Calculated properties

- La2Y3Ga4 in P21/c: r2SCAN shear modulus 34.5 GPa, Young's modulus 86.8 GPa, Poisson ratio 0.26, density 5.67 g/cm³, hydrostatic bulk modulus 59.6 GPa, universal anisotropy index 0.36
- YTa2Al4 in I4/mmm: r2SCAN colour CIELAB (L*) 76, colour CIELAB (a*) 2, colour CIELAB (b*) -4, colour CIELAB (C*) 4